Simulation summary

Within rev-vdW-DF2, CCHCHCHCCHC adsorbed on Ru(10-11) is found to have a minimum bond length from adsorbed-species carbon to surface ruthenium of 1.99 Å and a longest C-C bond length in the adsorbate of 1.45 Å.